Computed values

At the HSE06 level, ordered Sr<sub>3</sub>Sn<sub>0.5</sub>Si<sub>0.5</sub>O (P4/mmm, #123) (1 + 1 superlattice) (remark: doubtful: the gap is so narrow that the bands may be inverted) shows a CBM effective mass of 0.05 m_e. At the r2SCAN level, Cd<sub>2</sub>Mg<sub>2</sub>S<sub>4</sub>SeTeZn<sub>2</sub> (Cm, #8) (1 + 1 superlattice) shows a CBM effective mass of 0.19 m_e.